First-principles data

Pd3Cd (No. 221) (cell parameters taken from Pd3In) was studied in r2SCAN-L, where its density of states within about 0.2 eV of the Fermi energy equals 1.005 states/eV per atom.